Computed values

transition-state theory on RPBE//r2SCAN+rVV10 run on clean, fully strained Si0.5Ge0.5(001)-2×1, lattice-matched in plane to Si (strain −2.0%), reaction SiH3CH3(g) → SiH2CH3* + H* (dissociative adsorption; SiH2CH3 goes to the Si atom and H to the Ge atom) at the two atoms of one dimer (bare Si and bare Ge), surface cell area 2.36 nm² (remark: r2SCAN+rVV10 missed its lab check on barriers; one random arrangement of the alloy) finished: log10 of the rate of crossing the barrier in s⁻¹ (from the gas at 1 Torr, per free site, 400 °C) = -3.3, log10 of the rate of crossing the barrier in s⁻¹ (from the gas at 1 Torr, per free site, 600 °C) = -2.1, log10 of the rate of crossing the barrier in s⁻¹ (from the gas at 1 Torr, per free site, 800 °C) = -1.2, log10 of the rate of crossing the barrier in s⁻¹ (from the gas at 1 Torr, per free site, 1000 °C) = -0.6
r2SCAN run on O interstitial in amorphous Ga-Zn-O (Ga:Zn = 1:2), site where it relaxes to a peroxide ion in the 0 charge state, with one O coordinated to Zn at 1.92 and 2.08 Å and the other to Ga at 1.88 Å and Zn at 2.03 Å (remark: a learned potential made the glass; not checked against measurements, and a related check on crystals missed; a single hole may be bound too weakly; one site in one model; includes a lasting rearrangement of the glass) finished: effective correlation energy U = 0.16 eV
ωB97M-V//r2SCAN+rVV10 run on H-covered Ge(001)-2×1, reaction H* + H* → H2(g) (recombinative desorption; both atoms leave one Ge atom) with both atoms from the first of two neighbouring top atoms that aren't dimerised (GeH-H and SnH-H), 2.56 nm² cell (remark: r2SCAN+rVV10 missed its lab check on barriers) finished: activation barrier = 1.82 eV, reverse barrier (from the adsorbed products) = 0.74 eV
r2SCAN run on single Zn impurity atom in glassy SiOₓ with x = 1.75, 0 charge state, average over supercells (remark: not checked against measurements; the glass is a bond-switching model) finished: barrier to migrate 10 Å from its lowest site = 1.14 eV
CCSD(T)//PBE0-D3(BJ) run on the gas-phase reaction SiH2(NHtBu)2 + NH3 → SiH(NH2)(NHtBu)2 + H2 (remark: not checked against measurements; the barrier from the reactants' complex may be much higher) finished: activation enthalpy at 298 K (one step, from separated reactants) = 140.6 kJ/mol
LAK on r2SCAN geometries run on amorphous multicomponent oxide with In, Ga and Zn cations in a mole ratio of 2:2:1, Zn atom (bonded to 4 O at 1.95 to 1.98 Å), defect-free, melt-quenched sample 5 (remark: such values missed their lab check; a learned potential made the glass) finished: quadrupole coupling C_Q of ⁶⁷Zn = 11.6 MHz
r2SCAN + Landauer transport run on silicon-containing [1-10] symmetric tilt boundary Σ11(332) in bcc molybdenum, occupying Mo lattice sites, 1.07 solutes per nm² (remark: this method missed its lab check on pure metals' clean boundaries; may not be converged) finished: specific resistance added to the clean boundary's = -0.071 fΩ m², specific resistance = 0.843 fΩ m², mean electron reflection probability = 50.4 %, Landauer conductance per area = 0.5973 ×10¹⁵ S/m²
r2SCAN run on nitrogen substituting for oxygen in amorphous gallium zinc oxide with Ga:Zn = 1:1, O site originally coordinated by Ga (1.80 Å) and two Zn (1.85 and 1.96 Å) (remark: a learned potential made the glass; not checked against measurements, and a related check on crystals missed; one site in one model) finished: reaction energy of filling the O vacancy (negative if favourable) (from ½N2, charge 0 when empty and -1 when filled, Fermi level at the conduction band minimum) = 0.53 eV, reaction energy of filling the O vacancy (negative if favourable) (from ½N2, charge +2 when empty and -1 when filled, Fermi level at the conduction band minimum) = -0.55 eV
r2SCAN run on H_O (one H on an O site) in amorphous In-Ga-Zn oxide with In:Ga:Zn = 2:1:2, charge state +1, H bonded to In (1.75 Å), closest O 2.89 Å away from H (remark: a learned potential made the glass; this method's wavenumbers just missed their lab check) finished: highest harmonic wavenumber of H = 1633 cm-1, Bader charge of H = -0.36 e
r2SCAN+rVV10 run on chlorine-covered rutile TiO2(110) with 2.6 on-top and 2.6 bridge-site Cl atoms per nm², etch step *TiCl + HCl(g) → *TiCl-Cl + H (on 1 O) (HCl splitting its H-Cl bond), surface unit cell of 1.15 nm² (remark: not checked against measurements; a higher saddle may lie on the way; includes the strain of a crowded layer; other bonds change too; sensitive to the slab's thickness; the product isn't quite the equation's; the saddle covers only a later part of the step; the saddle covers only part of the step) finished: reverse barrier = 0.49 eV
LAK with a full core hole on r2SCAN geometries run on amorphous-phase Ga2O3, O atom (neighbours Ga at 1.81 Å (which has 3 O), Ga at 1.89 Å (4 O), Ga at 1.97 Å (6 O); 2.83 Å from the defect) at an O vacancy (charge 0; the missing O was bonded to 3 Ga; nearest metals Ga at 1.3 Å, Ga at 1.8 Å, Ga at 1.9 Å, Ga at 3.2 Å and Ga at 3.4 Å), convolved with a 1 eV broadening function, energies calibrated on the observed peak of ZnO (remark: not checked against measurements; a learned potential made the glass; includes a lasting rearrangement of the glass) finished: peak cross-section of the O K-edge absorption (1st of 4 peaks) = 1.10 Mb, peak cross-section of the O K-edge absorption (2nd of 4 peaks) = 0.87 Mb, peak cross-section of the O K-edge absorption (3rd of 4 peaks) = 0.56 Mb, peak cross-section of the O K-edge absorption (4th of 4 peaks) = 0.58 Mb
scalar-relativistic r2SCAN run on an isolated pair of neutral Cu and Br atoms, lowest electronic state found finished: highest occupied orbital energy (0.6 Å apart) = -2.61 eV, highest occupied orbital energy (0.7 Å apart) = -2.45 eV, highest occupied orbital energy (0.8 Å apart) = -5.16 eV, highest occupied orbital energy (0.9 Å apart) = -6.17 eV, highest occupied orbital energy (1 Å apart) = -6.72 eV, highest occupied orbital energy (1.1 Å apart) = -7.13 eV